Relaxed structures from a DFT study of these cases:
- an N vacancy with added F near the interface of pseudomorphic Al0.25Ga0.75N on GaN(0001)
- an N vacancy near the interface of pseudomorphic Al0.25Ga0.75N on GaN(0001)

They can include metastable forms and reference structures, such as a clean host or a free molecule. Learned potentials proposed many of the starting structures, and made any amorphous part.

A periodic cell (Al20FGa140N159, charge +1, net moment 1 μB), relaxed in r2SCAN:
320
Lattice="12.7344 0 0 0 11.0283 0 0 0 25.7721" pbc="T T T"
N 0.001 1.841 0.716
N 3.185 1.839 0.67
N 6.368 1.84 0.715
N 9.552 1.839 0.67
N 1.591 4.594 0.716
N 4.778 4.595 0.715
N 7.959 4.595 0.715
N 11.146 4.594 0.716
N 0.001 7.352 0.671
N 3.185 7.354 0.715
N 6.368 7.353 0.669
N 9.552 7.354 0.715
N 1.595 10.109 0.715
N 4.775 10.109 0.715
N 7.962 10.109 0.715
N 11.142 10.109 0.715
Ga 1.598 0.923 1.338
Ga 4.772 0.922 1.337
Ga 7.965 0.922 1.337
Ga 11.139 0.923 1.338
Ga 3.185 3.671 1.338
Ga 6.368 3.676 1.349
Ga 9.552 3.671 1.338
Ga 1.588 6.437 1.338
Ga 4.782 6.437 1.337
Ga 7.955 6.437 1.337
Ga 11.148 6.437 1.338
Ga 0.001 9.185 1.337
Ga 3.185 9.191 1.349
Ga 6.368 9.185 1.338
Ga 9.552 9.191 1.349
Ga 0.001 3.677 1.351
N 1.594 0.922 3.296
N 4.775 0.922 3.293
N 7.961 0.922 3.293
N 11.142 0.922 3.296
N 0.001 3.678 3.305
N 3.184 3.676 3.296
N 6.368 3.678 3.301
N 9.552 3.676 3.296
N 1.592 6.436 3.296
N 4.779 6.437 3.293
N 7.957 6.437 3.293
N 11.145 6.436 3.296
N 0.001 9.191 3.293
N 3.185 9.193 3.301
N 6.368 9.19 3.294
N 9.551 9.193 3.301
Ga 0.001 1.839 3.928
Ga 3.186 1.839 3.928
Ga 6.368 1.839 3.926
Ga 9.551 1.839 3.928
Ga 1.594 4.598 3.928
Ga 4.777 4.599 3.925
Ga 7.96 4.599 3.925
Ga 11.143 4.598 3.928
Ga 0.001 7.356 3.928
Ga 3.186 7.354 3.925
Ga 6.368 7.355 3.93
Ga 9.55 7.354 3.925
Ga 1.592 10.111 3.926
Ga 4.778 10.112 3.927
Ga 7.959 10.112 3.927
Ga 11.144 10.111 3.926
N 0.001 1.841 5.891
N 3.186 1.84 5.885
N 6.368 1.841 5.885
N 9.551 1.84 5.885
N 1.594 4.599 5.891
N 4.778 4.6 5.883
N 7.959 4.6 5.883
N 11.143 4.599 5.891
N 0.001 7.358 5.884
N 3.187 7.357 5.883
N 6.369 7.356 5.887
N 9.55 7.357 5.883
N 1.593 10.112 5.885
N 4.778 10.113 5.885
N 7.959 10.113 5.885
N 11.144 10.112 5.885
Ga 1.596 0.92 6.511
Ga 4.779 0.921 6.516
Ga 7.958 0.921 6.516
Ga 11.14 0.919 6.511
Ga 0.001 3.68 6.515
Ga 3.191 3.677 6.508
Ga 6.368 3.679 6.514
Ga 9.546 3.677 6.508
Ga 1.595 6.443 6.508
Ga 4.777 6.437 6.515
Ga 7.959 6.437 6.515
Ga 11.142 6.443 6.508
Ga 0.001 9.195 6.517
Ga 3.187 9.195 6.516
Ga 6.368 9.194 6.517
Ga 9.55 9.195 6.516
N 1.597 0.919 8.473
N 4.777 0.923 8.475
N 7.959 0.923 8.475
N 11.14 0.919 8.473
N 0.001 3.683 8.495
N 3.194 3.676 8.467
N 6.368 3.679 8.476
N 9.542 3.676 8.467
N 1.595 6.449 8.468
N 4.777 6.438 8.474
N 7.96 6.438 8.474
N 11.141 6.449 8.468
N 0.001 9.195 8.477
N 3.187 9.197 8.477
N 6.368 9.195 8.475
N 9.55 9.197 8.477
Ga 0.001 1.82 9.079
Ga 3.188 1.839 9.103
Ga 6.369 1.84 9.107
Ga 9.549 1.839 9.103
Ga 1.619 4.615 9.066
Ga 4.781 4.602 9.104
Ga 7.956 4.602 9.103
Ga 11.117 4.616 9.066
Ga 0.001 7.359 9.104
Ga 3.191 7.361 9.105
Ga 6.369 7.359 9.105
Ga 9.546 7.361 9.105
Ga 1.594 10.11 9.109
Ga 4.78 10.116 9.109
Ga 7.957 10.116 9.109
Ga 11.143 10.11 9.109
N 1.617 4.615 11.042
N 11.119 4.616 11.042
N 0.001 1.835 11.069
N 3.182 1.841 11.064
N 6.369 1.84 11.067
N 9.555 1.841 11.063
N 4.776 4.603 11.066
N 7.961 4.603 11.066
N 0.001 7.353 11.068
N 3.188 7.358 11.066
N 6.369 7.359 11.063
N 9.549 7.358 11.066
N 1.589 10.116 11.069
N 4.78 10.118 11.068
N 7.957 10.118 11.068
N 11.148 10.115 11.069
Ga 0.001 3.698 11.416
Ga 1.602 0.917 11.715
Ga 4.778 0.924 11.707
Ga 7.959 0.924 11.707
Ga 11.135 0.917 11.715
Ga 3.195 3.673 11.687
Ga 6.369 3.678 11.686
Ga 9.542 3.674 11.687
Ga 4.781 6.441 11.703
Ga 7.956 6.441 11.702
Ga 1.599 6.453 11.7
Ga 11.138 6.453 11.701
Ga 0.001 9.195 11.708
Ga 3.189 9.2 11.692
Ga 6.369 9.195 11.706
Ga 9.548 9.199 11.692
F 0.002 4.25 13.381
N 6.368 3.673 13.636
N 3.197 9.201 13.64
N 9.539 9.199 13.64
N 1.635 0.91 13.671
N 4.744 0.948 13.668
N 7.993 0.948 13.668
N 11.102 0.909 13.671
N 3.184 3.639 13.656
N 9.552 3.64 13.655
N 1.587 6.486 13.67
N 4.812 6.452 13.666
N 7.925 6.451 13.666
N 11.151 6.485 13.67
N 0.001 9.151 13.67
N 6.369 9.161 13.668
Ga 0.001 1.764 14.342
Al 3.178 1.829 14.282
Ga 6.369 1.838 14.289
Al 9.559 1.829 14.282
Ga 4.801 4.6 14.287
Ga 7.936 4.6 14.287
Ga 1.763 4.704 14.345
Ga 10.977 4.702 14.344
Al 0.001 7.361 14.281
Ga 3.214 7.386 14.292
Al 6.369 7.36 14.274
Ga 9.523 7.385 14.292
Ga 1.6 10.089 14.295
Ga 4.782 10.121 14.289
Ga 7.955 10.121 14.289
Ga 11.136 10.088 14.295
N 3.183 1.833 16.171
N 9.555 1.833 16.171
N 6.369 1.873 16.242
N 1.559 4.574 16.236
N 4.805 4.573 16.239
N 7.931 4.572 16.239
N 11.177 4.575 16.237
N 0.001 7.348 16.17
N 6.369 7.349 16.166
N 3.188 7.384 16.245
N 9.549 7.384 16.245
N 1.628 10.079 16.247
N 4.746 10.09 16.243
N 7.99 10.09 16.243
N 11.109 10.078 16.247
N 0.002 1.832 16.294
Al 0.001 3.65 16.836
Ga 1.614 0.901 16.876
Ga 4.774 0.918 16.856
Ga 7.963 0.918 16.855
Ga 11.123 0.901 16.875
Ga 3.196 3.652 16.867
Al 6.368 3.671 16.85
Ga 9.54 3.653 16.866
Ga 4.786 6.434 16.857
Ga 7.951 6.434 16.857
Ga 1.586 6.451 16.869
Ga 11.151 6.451 16.869
Ga 0.001 9.183 16.861
Al 3.19 9.186 16.855
Ga 6.368 9.181 16.854
Al 9.546 9.186 16.855
N 0.001 3.673 18.724
N 6.368 3.674 18.736
N 3.186 9.185 18.741
N 9.55 9.185 18.741
N 1.632 0.93 18.821
N 4.744 0.935 18.807
N 7.992 0.936 18.807
N 11.105 0.93 18.821
N 3.183 3.634 18.809
N 9.553 3.634 18.809
N 1.56 6.448 18.81
N 4.81 6.448 18.806
N 7.926 6.448 18.806
N 11.177 6.449 18.81
N 0.001 9.147 18.811
N 6.368 9.149 18.806
Ga 0.001 1.839 19.415
Al 3.188 1.833 19.423
Ga 6.368 1.842 19.419
Al 9.549 1.833 19.423
Ga 1.584 4.587 19.419
Ga 4.784 4.59 19.42
Ga 7.952 4.59 19.42
Ga 11.152 4.587 19.419
Al 0.001 7.35 19.422
Ga 3.188 7.356 19.422
Al 6.368 7.35 19.416
Ga 9.548 7.356 19.422
Ga 1.601 10.098 19.426
Ga 4.772 10.103 19.419
Ga 7.965 10.103 19.419
Ga 11.136 10.098 19.426
N 3.186 1.837 21.305
N 9.551 1.837 21.305
N 0.001 7.349 21.304
N 6.369 7.35 21.301
N 0.001 1.875 21.369
N 6.369 1.874 21.371
N 1.559 4.573 21.37
N 4.809 4.574 21.371
N 7.927 4.574 21.371
N 11.177 4.573 21.369
N 3.185 7.387 21.372
N 9.552 7.387 21.372
N 1.626 10.086 21.376
N 4.744 10.088 21.372
N 7.993 10.088 21.372
N 11.111 10.086 21.376
Ga 1.599 0.921 21.979
Ga 4.771 0.92 21.981
Ga 7.966 0.92 21.981
Ga 11.137 0.921 21.979
Al 0.001 3.673 21.98
Ga 3.185 3.667 21.981
Al 6.368 3.674 21.98
Ga 9.552 3.667 21.981
Ga 1.587 6.434 21.981
Ga 4.784 6.435 21.98
Ga 7.953 6.435 21.98
Ga 11.15 6.434 21.981
Ga 0.001 9.179 21.983
Al 3.186 9.188 21.981
Ga 6.368 9.18 21.979
Al 9.551 9.188 21.981
N 1.627 0.939 23.932
N 4.742 0.938 23.933
N 7.995 0.938 23.933
N 11.109 0.938 23.932
N 3.184 3.636 23.933
N 9.552 3.636 23.933
N 0.001 3.675 23.869
N 6.368 3.675 23.869
N 1.558 6.452 23.933
N 4.811 6.452 23.932
N 7.925 6.452 23.932
N 11.178 6.452 23.933
N 0.001 9.149 23.935
N 6.368 9.149 23.932
N 3.185 9.189 23.87
N 9.551 9.189 23.87
Ga 0.001 1.841 24.537
Al 3.185 1.837 24.545
Ga 6.368 1.842 24.536
Al 9.552 1.837 24.545
Ga 1.589 4.592 24.537
Ga 4.78 4.592 24.536
Ga 7.956 4.592 24.536
Ga 11.148 4.592 24.537
Al 0.001 7.351 24.546
Ga 3.185 7.356 24.537
Al 6.368 7.352 24.544
Ga 9.552 7.356 24.536
Ga 1.597 10.106 24.536
Ga 4.773 10.106 24.536
Ga 7.963 10.106 24.536
Ga 11.139 10.106 24.536

A periodic cell (Al20FGa140N159, charge +2), relaxed in HSE06:
320
Lattice="12.7344 0 0 0 11.0283 0 0 0 25.7721" pbc="T T T"
N -0.001 1.841 0.719
N 3.182 1.838 0.673
N 6.366 1.84 0.716
N 9.55 1.838 0.673
N 1.588 4.594 0.719
N 4.776 4.594 0.716
N 7.956 4.594 0.716
N 11.144 4.594 0.719
N -0.001 7.352 0.674
N 3.182 7.354 0.717
N 6.366 7.352 0.671
N 9.55 7.354 0.717
N 1.593 10.109 0.717
N 4.772 10.108 0.715
N 7.96 10.108 0.715
N 11.14 10.109 0.717
Ga 1.595 0.922 1.338
Ga 4.77 0.922 1.335
Ga 7.962 0.922 1.335
Ga 11.136 0.922 1.338
Ga 3.182 3.671 1.338
Ga 6.366 3.676 1.348
Ga 9.549 3.671 1.338
Ga 1.586 6.436 1.338
Ga 4.779 6.436 1.336
Ga 7.953 6.436 1.336
Ga 11.146 6.436 1.338
Ga -0.001 9.185 1.336
Ga 3.183 9.191 1.349
Ga 6.366 9.185 1.335
Ga 9.549 9.19 1.349
Ga 12.733 3.676 1.352
N 1.591 0.92 3.299
N 4.772 0.92 3.295
N 7.959 0.92 3.295
N 11.14 0.92 3.299
N 3.182 3.675 3.299
N 6.366 3.676 3.303
N 9.55 3.675 3.299
N 12.733 3.676 3.309
N 1.589 6.434 3.299
N 4.776 6.435 3.295
N 7.955 6.435 3.295
N 11.143 6.434 3.299
N 3.183 9.19 3.303
N 6.366 9.188 3.295
N 9.549 9.19 3.303
N 12.733 9.188 3.296
Ga -0.001 1.837 3.927
Ga 3.184 1.837 3.926
Ga 6.366 1.837 3.923
Ga 9.548 1.837 3.926
Ga 1.592 4.596 3.927
Ga 4.775 4.597 3.922
Ga 7.957 4.597 3.922
Ga 11.14 4.596 3.927
Ga -0.001 7.353 3.926
Ga 3.184 7.352 3.923
Ga 6.366 7.353 3.926
Ga 9.548 7.352 3.923
Ga 1.59 10.108 3.923
Ga 4.776 10.11 3.923
Ga 7.956 10.11 3.923
Ga 11.142 10.108 3.923
N -0.001 1.838 5.897
N 3.184 1.837 5.888
N 6.366 1.838 5.886
N 9.548 1.837 5.888
N 1.591 4.595 5.897
N 4.775 4.596 5.886
N 7.957 4.596 5.886
N 11.142 4.595 5.897
N -0.001 7.354 5.889
N 3.184 7.353 5.886
N 6.366 7.353 5.888
N 9.548 7.353 5.886
N 1.591 10.108 5.887
N 4.775 10.11 5.886
N 7.957 10.11 5.886
N 11.141 10.108 5.887
Ga 1.596 0.915 6.504
Ga 4.777 0.917 6.51
Ga 7.955 0.917 6.51
Ga 11.136 0.915 6.504
Ga 3.189 3.674 6.504
Ga 6.366 3.675 6.509
Ga 9.543 3.674 6.504
Ga 12.733 3.676 6.512
Ga 1.593 6.44 6.504
Ga 4.776 6.434 6.51
Ga 7.956 6.434 6.51
Ga 11.139 6.44 6.504
Ga -0.001 9.192 6.51
Ga 3.185 9.191 6.509
Ga 6.366 9.19 6.511
Ga 9.547 9.191 6.509
N 1.597 0.913 8.474
N 4.775 0.919 8.475
N 7.956 0.919 8.475
N 11.134 0.913 8.475
N 3.191 3.673 8.474
N 6.366 3.675 8.477
N 9.541 3.674 8.474
N 12.733 3.676 8.512
N 1.593 6.442 8.475
N 4.775 6.433 8.476
N 7.957 6.433 8.476
N 11.139 6.442 8.475
N 3.185 9.191 8.478
N 6.366 9.191 8.475
N 9.547 9.191 8.478
N 12.733 9.191 8.477
Ga -0.001 1.805 9.06
Ga 3.189 1.835 9.095
Ga 6.366 1.836 9.1
Ga 9.543 1.835 9.095
Ga 1.619 4.612 9.061
Ga 4.781 4.599 9.098
Ga 7.951 4.598 9.098
Ga 11.113 4.611 9.06
Ga -0.001 7.357 9.094
Ga 3.191 7.356 9.098
Ga 6.366 7.355 9.098
Ga 9.541 7.356 9.098
Ga 1.593 10.102 9.098
Ga 4.779 10.111 9.1
Ga 7.953 10.111 9.1
Ga 11.139 10.102 9.098
N -0.001 1.821 11.07
N 3.183 1.838 11.063
N 6.366 1.835 11.066
N 9.549 1.838 11.063
N 1.606 4.604 11.07
N 4.772 4.598 11.067
N 7.96 4.598 11.067
N 11.127 4.604 11.07
N 3.184 7.349 11.067
N 9.548 7.349 11.067
N -0.001 7.352 11.064
N 6.366 7.353 11.062
N 1.588 10.11 11.068
N 4.778 10.112 11.066
N 7.954 10.112 11.066
N 11.144 10.11 11.068
Ga -0.001 3.676 11.358
Ga 1.607 0.911 11.687
Ga 4.779 0.916 11.699
Ga 7.953 0.916 11.699
Ga 11.124 0.911 11.686
Ga 3.198 3.667 11.686
Ga 6.366 3.672 11.679
Ga 9.533 3.667 11.686
Ga 4.78 6.436 11.696
Ga 7.951 6.436 11.696
Ga 1.592 6.452 11.687
Ga 11.14 6.452 11.687
Ga -0.001 9.191 11.697
Ga 3.19 9.192 11.679
Ga 6.366 9.188 11.699
Ga 9.542 9.192 11.679
N 6.366 3.667 13.633
N 3.189 9.195 13.633
N 9.543 9.195 13.633
N 1.624 0.938 13.659
N 4.741 0.94 13.664
N 7.991 0.94 13.664
N 11.108 0.938 13.659
N 3.181 3.637 13.659
N 9.551 3.637 13.659
F 0.001 3.676 13.662
N 4.804 6.448 13.664
N 7.928 6.448 13.664
N 1.558 6.454 13.66
N 11.174 6.454 13.659
N -0.001 9.153 13.666
N 6.366 9.157 13.664
Al 3.193 1.832 14.284
Ga 6.366 1.833 14.289
Al 9.539 1.832 14.284
Ga 4.809 4.598 14.289
Ga 7.923 4.598 14.289
Al -0.001 7.359 14.284
Ga 3.211 7.38 14.289
Al 6.366 7.358 14.272
Ga 9.521 7.38 14.289
Ga 1.607 10.077 14.29
Ga 4.782 10.113 14.288
Ga 7.95 10.113 14.288
Ga 11.125 10.077 14.29
Ga -0.001 1.598 14.366
Ga 1.8 4.716 14.366
Ga 10.931 4.717 14.366
N 3.182 1.839 16.168
N 9.55 1.839 16.168
N -0.001 1.874 16.236
N 6.366 1.873 16.239
N 1.56 4.578 16.236
N 4.802 4.577 16.237
N 7.93 4.576 16.237
N 11.172 4.578 16.236
N -0.001 7.353 16.168
N 3.18 7.386 16.237
N 6.366 7.351 16.163
N 9.552 7.386 16.237
N 1.621 10.095 16.238
N 4.744 10.091 16.238
N 7.988 10.091 16.238
N 11.111 10.095 16.238
Ga 1.619 0.916 16.877
Ga 4.774 0.918 16.858
Ga 7.958 0.918 16.858
Ga 11.113 0.916 16.877
Ga 3.201 3.654 16.876
Al 6.366 3.672 16.854
Ga 9.531 3.654 16.876
Al 12.733 3.677 16.85
Ga 4.785 6.439 16.858
Ga 7.947 6.439 16.858
Ga 1.582 6.46 16.876
Ga 11.15 6.46 16.877
Ga -0.001 9.188 16.862
Al 3.187 9.192 16.854
Ga 6.366 9.18 16.855
Al 9.544 9.192 16.854
N 6.366 3.677 18.736
N 12.733 3.676 18.724
N 3.181 9.19 18.736
N 9.551 9.19 18.736
N 1.622 0.939 18.809
N 4.741 0.938 18.804
N 7.991 0.938 18.804
N 11.11 0.939 18.809
N 3.181 3.639 18.809
N 9.551 3.639 18.809
N 1.558 6.451 18.809
N 4.806 6.452 18.803
N 7.926 6.452 18.803
N 11.174 6.451 18.809
N 6.366 9.153 18.803
N 12.733 9.153 18.805
Ga -0.001 1.847 19.427
Al 3.186 1.837 19.425
Ga 6.366 1.846 19.422
Al 9.546 1.837 19.425
Ga 1.583 4.591 19.427
Ga 4.785 4.594 19.425
Ga 7.947 4.594 19.425
Ga 11.149 4.591 19.427
Al -0.001 7.354 19.426
Ga 3.187 7.362 19.425
Al 6.366 7.354 19.418
Ga 9.546 7.362 19.425
Ga 1.599 10.102 19.427
Ga 4.768 10.105 19.421
Ga 7.963 10.105 19.421
Ga 11.133 10.102 19.427
N 3.182 1.838 21.304
N 9.55 1.838 21.304
N -0.001 7.353 21.304
N 6.366 7.352 21.3
N -0.001 1.877 21.371
N 6.366 1.875 21.37
N 1.557 4.576 21.37
N 4.806 4.577 21.371
N 7.926 4.577 21.371
N 11.175 4.576 21.37
N 3.182 7.389 21.371
N 9.55 7.389 21.371
N 1.622 10.091 21.372
N 4.742 10.091 21.369
N 7.99 10.091 21.369
N 11.11 10.091 21.372
Ga 1.599 0.924 21.985
Ga 4.767 0.923 21.983
Ga 7.965 0.923 21.983
Ga 11.133 0.924 21.985
Ga 3.183 3.667 21.984
Al 6.366 3.676 21.983
Ga 9.549 3.667 21.984
Al 12.733 3.676 21.987
Ga 1.583 6.438 21.985
Ga 4.783 6.438 21.983
Ga 7.949 6.438 21.983
Ga 11.149 6.438 21.985
Al 3.183 9.191 21.983
Ga 6.366 9.181 21.981
Al 9.549 9.191 21.983
Ga 12.733 9.182 21.986
N 1.624 0.939 23.934
N 4.74 0.939 23.933
N 7.992 0.939 23.933
N 11.108 0.939 23.934
N 3.182 3.637 23.933
N 9.55 3.637 23.933
N 6.366 3.676 23.871
N 12.733 3.676 23.873
N 1.556 6.452 23.934
N 4.808 6.453 23.933
N 7.924 6.453 23.933
N 11.176 6.452 23.934
N 3.182 9.19 23.871
N 6.366 9.151 23.931
N 9.55 9.19 23.871
N 12.733 9.151 23.935
Ga -0.001 1.843 24.54
Al 3.183 1.838 24.547
Ga 6.366 1.843 24.537
Al 9.55 1.838 24.547
Ga 1.586 4.593 24.54
Ga 4.779 4.593 24.538
Ga 7.953 4.593 24.538
Ga 11.146 4.593 24.54
Al -0.001 7.352 24.548
Ga 3.183 7.357 24.538
Al 6.366 7.353 24.546
Ga 9.549 7.357 24.538
Ga 1.595 10.107 24.539
Ga 4.77 10.107 24.537
Ga 7.962 10.107 24.537
Ga 11.136 10.107 24.539

A periodic cell (Al20FGa140N159, charge +1, net moment 1 μB), relaxed in HSE06:
320
Lattice="12.7344 0 0 0 11.0283 0 0 0 25.7721" pbc="T T T"
N 0.001 1.842 0.716
N 3.184 1.84 0.671
N 6.368 1.841 0.714
N 9.552 1.839 0.671
N 1.591 4.595 0.715
N 4.778 4.595 0.714
N 7.958 4.595 0.715
N 11.146 4.595 0.716
N 0.001 7.353 0.671
N 3.184 7.356 0.715
N 6.368 7.354 0.67
N 9.552 7.356 0.715
N 1.595 10.11 0.715
N 4.775 10.109 0.715
N 7.962 10.109 0.714
N 11.141 10.11 0.715
Ga 1.597 0.923 1.336
Ga 4.772 0.923 1.335
Ga 7.964 0.923 1.335
Ga 11.139 0.923 1.336
Ga 3.184 3.672 1.336
Ga 6.368 3.677 1.348
Ga 9.551 3.672 1.336
Ga 1.588 6.437 1.336
Ga 4.781 6.437 1.335
Ga 7.954 6.437 1.335
Ga 11.148 6.437 1.336
Ga 0.001 9.186 1.334
Ga 3.185 9.191 1.348
Ga 6.368 9.186 1.336
Ga 9.551 9.192 1.348
Ga 0.001 3.677 1.35
N 1.593 0.921 3.296
N 4.774 0.92 3.293
N 7.959 0.92 3.293
N 11.141 0.92 3.295
N -0.001 3.676 3.305
N 3.183 3.675 3.295
N 6.366 3.676 3.301
N 9.55 3.675 3.295
N 1.59 6.434 3.295
N 4.777 6.435 3.293
N 7.956 6.435 3.293
N 11.143 6.434 3.295
N 0 9.188 3.292
N 3.184 9.191 3.301
N 6.367 9.189 3.294
N 9.549 9.191 3.301
Ga -0.001 1.837 3.927
Ga 3.185 1.838 3.927
Ga 6.367 1.838 3.926
Ga 9.549 1.838 3.926
Ga 1.592 4.596 3.927
Ga 4.775 4.597 3.925
Ga 7.957 4.597 3.924
Ga 11.141 4.596 3.927
Ga 0 7.353 3.926
Ga 3.185 7.352 3.925
Ga 6.366 7.353 3.929
Ga 9.548 7.352 3.924
Ga 1.591 10.109 3.924
Ga 4.776 10.11 3.926
Ga 7.957 10.11 3.926
Ga 11.143 10.108 3.924
N 3.184 1.838 5.885
N 6.365 1.838 5.886
N 9.546 1.836 5.884
N 12.733 1.837 5.891
N 1.59 4.595 5.891
N 4.774 4.596 5.884
N 7.955 4.596 5.883
N 11.14 4.595 5.891
N -0.001 7.353 5.885
N 3.184 7.352 5.885
N 6.365 7.353 5.887
N 9.546 7.353 5.883
N 1.591 10.106 5.884
N 4.775 10.11 5.886
N 7.956 10.11 5.886
N 11.141 10.106 5.883
Ga 1.596 0.914 6.507
Ga 4.776 0.918 6.516
Ga 7.955 0.918 6.516
Ga 11.135 0.914 6.507
Ga 3.186 3.675 6.51
Ga 6.364 3.676 6.515
Ga 9.542 3.674 6.507
Ga 12.732 3.676 6.514
Ga 1.592 6.437 6.51
Ga 4.774 6.433 6.516
Ga 7.956 6.433 6.514
Ga 11.139 6.439 6.506
Ga -0.001 9.191 6.514
Ga 3.184 9.189 6.515
Ga 6.365 9.19 6.516
Ga 9.546 9.19 6.514
N 1.598 0.91 8.468
N 4.773 0.919 8.476
N 7.955 0.919 8.477
N 11.131 0.91 8.468
N 3.186 3.674 8.473
N 6.362 3.675 8.478
N 9.536 3.671 8.468
N 12.729 3.674 8.497
N 1.592 6.438 8.473
N 4.773 6.432 8.476
N 7.955 6.432 8.475
N 11.138 6.443 8.468
N 3.184 9.188 8.478
N 6.364 9.19 8.476
N 9.545 9.19 8.477
N 12.732 9.189 8.476
Ga 3.185 1.837 9.104
Ga 6.364 1.836 9.108
Ga 9.544 1.835 9.103
Ga 12.731 1.804 9.063
Ga 1.609 4.606 9.077
Ga 4.774 4.597 9.108
Ga 7.949 4.596 9.105
Ga 11.112 4.609 9.064
Ga -0.001 7.353 9.102
Ga 3.187 7.352 9.108
Ga 6.364 7.353 9.106
Ga 9.541 7.354 9.103
Ga 1.592 10.102 9.105
Ga 4.776 10.11 9.108
Ga 7.953 10.11 9.107
Ga 11.138 10.102 9.104
N 12.73 1.806 11.04
N 11.114 4.607 11.041
N 3.179 1.841 11.065
N 6.363 1.836 11.07
N 9.55 1.838 11.068
N 1.594 4.598 11.068
N 4.765 4.598 11.069
N 7.953 4.597 11.067
N 0 7.347 11.064
N 3.182 7.346 11.069
N 9.546 7.347 11.067
N 6.364 7.354 11.064
N 1.588 10.105 11.069
N 4.776 10.112 11.069
N 7.954 10.112 11.069
N 11.142 10.103 11.068
Ga 12.715 3.664 11.408
Ga 1.601 0.912 11.688
Ga 4.772 0.92 11.708
Ga 7.953 0.919 11.706
Ga 11.129 0.905 11.699
Ga 3.188 3.671 11.716
Ga 6.359 3.675 11.692
Ga 9.532 3.672 11.7
Ga 1.591 6.442 11.715
Ga 4.777 6.435 11.708
Ga 7.95 6.434 11.703
Ga 11.14 6.443 11.688
Ga 3.187 9.188 11.691
Ga 6.364 9.189 11.706
Ga 9.542 9.188 11.687
Ga 12.733 9.185 11.705
F 12.259 3.388 13.379
N 6.36 3.673 13.641
N 3.195 9.2 13.641
N 9.538 9.183 13.639
N 1.622 0.936 13.658
N 4.739 0.943 13.67
N 7.985 0.938 13.668
N 11.094 0.898 13.67
N 3.204 3.65 13.674
N 9.518 3.645 13.671
N 7.926 6.449 13.668
N 1.585 6.478 13.672
N 4.813 6.456 13.671
N 11.174 6.452 13.658
N -0.001 9.148 13.671
N 6.366 9.16 13.669
Ga 12.725 1.637 14.347
Ga 6.362 1.841 14.29
Al 9.539 1.831 14.279
Al 3.186 1.851 14.283
Ga 1.656 4.641 14.349
Ga 4.791 4.604 14.296
Ga 7.921 4.597 14.293
Ga 10.976 4.685 14.346
Al 0.014 7.345 14.283
Ga 3.208 7.372 14.296
Al 6.368 7.361 14.276
Ga 9.529 7.367 14.289
Ga 1.606 10.082 14.289
Ga 4.78 10.119 14.29
Ga 7.954 10.112 14.289
Ga 11.124 10.069 14.293
N 3.187 1.846 16.174
N 9.553 1.84 16.169
N 0 1.877 16.238
N 6.371 1.878 16.244
N 4.818 4.584 16.249
N 7.934 4.58 16.246
N 11.177 4.578 16.24
N 0.008 7.355 16.173
N 3.195 7.4 16.249
N 6.374 7.356 16.17
N 9.558 7.386 16.241
N 1.625 10.099 16.242
N 4.751 10.099 16.244
N 7.994 10.094 16.243
N 11.114 10.092 16.246
N 1.598 4.601 16.297
Al 0.023 3.69 16.837
Ga 1.619 0.924 16.868
Ga 4.775 0.927 16.856
Ga 7.963 0.922 16.855
Ga 11.121 0.918 16.868
Ga 3.211 3.669 16.877
Al 6.373 3.678 16.855
Ga 9.541 3.659 16.869
Ga 4.791 6.444 16.86
Ga 7.954 6.441 16.858
Ga 1.6 6.463 16.877
Ga 11.159 6.456 16.868
Ga 0.005 9.187 16.858
Al 3.193 9.199 16.853
Ga 6.37 9.185 16.855
Al 9.55 9.191 16.853
N 0.004 3.679 18.726
N 6.373 3.679 18.742
N 3.187 9.197 18.741
N 9.555 9.192 18.739
N 1.628 0.943 18.81
N 4.747 0.941 18.808
N 7.996 0.941 18.807
N 11.114 0.941 18.81
N 3.195 3.64 18.823
N 9.556 3.641 18.811
N 1.565 6.463 18.822
N 4.813 6.456 18.811
N 7.932 6.455 18.808
N 11.181 6.454 18.81
N 0.004 9.157 18.808
N 6.371 9.156 18.807
Al 3.191 1.84 19.423
Ga 6.371 1.849 19.419
Al 9.552 1.84 19.42
Ga 0.004 1.852 19.419
Ga 1.591 4.596 19.415
Ga 4.791 4.597 19.425
Ga 7.955 4.596 19.422
Ga 11.157 4.592 19.419
Al 0.005 7.359 19.424
Ga 3.192 7.368 19.425
Al 6.372 7.357 19.417
Ga 9.553 7.363 19.421
Ga 1.603 10.108 19.422
Ga 4.774 10.11 19.419
Ga 7.969 10.108 19.418
Ga 11.139 10.106 19.421
N 3.187 1.839 21.306
N 9.554 1.841 21.303
N 0.002 7.356 21.306
N 6.372 7.355 21.303
N 0.003 1.879 21.37
N 6.371 1.878 21.372
N 1.562 4.579 21.369
N 4.813 4.58 21.376
N 7.931 4.579 21.373
N 11.179 4.579 21.37
N 3.188 7.394 21.376
N 9.555 7.392 21.372
N 1.627 10.094 21.373
N 4.747 10.094 21.372
N 7.995 10.094 21.371
N 11.113 10.094 21.372
Ga 1.602 0.926 21.98
Ga 4.772 0.925 21.98
Ga 7.969 0.926 21.979
Ga 11.138 0.927 21.979
Al 0.004 3.679 21.98
Ga 3.187 3.67 21.978
Al 6.371 3.678 21.981
Ga 9.555 3.67 21.98
Ga 1.588 6.44 21.978
Ga 4.788 6.441 21.981
Ga 7.954 6.44 21.98
Ga 11.153 6.44 21.98
Ga 0.003 9.185 21.982
Al 3.187 9.194 21.981
Ga 6.37 9.184 21.979
Al 9.553 9.193 21.98
N 1.627 0.941 23.933
N 4.743 0.941 23.933
N 7.996 0.941 23.932
N 11.111 0.941 23.932
N 3.185 3.639 23.932
N 9.553 3.639 23.932
N 0.002 3.678 23.87
N 6.37 3.678 23.871
N 1.56 6.455 23.932
N 4.812 6.455 23.934
N 7.927 6.455 23.933
N 11.179 6.454 23.933
N 0.002 9.153 23.934
N 3.185 9.193 23.871
N 6.369 9.153 23.932
N 9.553 9.192 23.87
Ga 0.002 1.846 24.536
Al 3.185 1.84 24.544
Ga 6.37 1.845 24.535
Al 9.553 1.84 24.544
Ga 1.589 4.595 24.535
Ga 4.782 4.595 24.535
Ga 7.957 4.595 24.535
Ga 11.149 4.594 24.536
Al 0.002 7.354 24.544
Ga 3.185 7.36 24.535
Al 6.369 7.355 24.544
Ga 9.553 7.359 24.535
Ga 1.598 10.109 24.536
Ga 4.773 10.109 24.535
Ga 7.965 10.108 24.535
Ga 11.14 10.109 24.535
